Computed values

| Formula | System | Functional | Remark | ⟨M–OH⟩ bond length for surface OH shared by 2 metal centers [Å] | Average q_Bader of surface OH bound to 2 cations [e] |
|---|---|---|---|---|---|
| free-standing (101) slab of tetragonal (P42/nmc) Hf0.5Zr0.5O2 with 5 cation layers | indexed on a 3.6 × 3.6 × 5.2 Å cell, Hf and Zr in alternate planes, with 1 HCl taken up on each face per 45 Å² cell | r2SCAN+rVV10 | not checked against measurements | 2.25 | -0.72 |
| free-standing (100) slab of monoclinic (P21/c) HfO2 with 6 cation layers | with 1 H2O taken up on each face per 27 Å² cell | r2SCAN+rVV10 | not checked against measurements | 2.10 | -0.65 |